First-principles data

Formula  Space group  Case  Theory  Remark  Result
Ta2GaC MAX phase  P63/mmc  -  AM05  -  N(E) within ~0.2 eV of EF 0.374 states/eV per atom
LuTiO3Cl  C2/m  (010) biaxial strain, ε = -0.8%  PET-MAD-S 1.6 (machine-learned potential)  -  mean atomic volume 14.3 Å3/atom
YMn2Ge2C  P4/mmm  ferromagnetic (001) planes stacked antiferromagnetically  r2SCAN  -  net magnetization 0.00 μB/atom
CsGaBrF2  Imm2  -  PET-MAD-S 1.6 (machine-learned potential)  without LO-TO splitting  ω_max(Γ) 616 cm^-1
CdHgSTe  P3m1  +0.5% uniaxial strain along [0001]  PBE  -  mean atomic volume 31.4 Å3/atom
HfCrN2  P3m1  at the lattice parameters of HfWN2  PBE  -  N(E) within ~0.2 eV of EF 0.719 states/eV per atom; mean magnitude of the group velocity on the Fermi surface 2.575 10⁵ m/s; spin polarisation near the Fermi level -31.19 %; maximum spin magnetic moment on a single atom 2.171 μ_B
Si8C5Ge3  Pm  at 20 GPa  GFN1-xTB (tight binding)  -  mean atomic volume 12.9 Å3/atom
ZnCdSn2O6  R3  uniaxial strain ε = +3.6% along [0001]  PET-MAD-S 1.6+D3(BJ) (machine-learned potential)  -  total energy per atom referenced to zero strain 7.266 meV per atom; uniaxial tensile stress (negative in compression) 5.358 GPa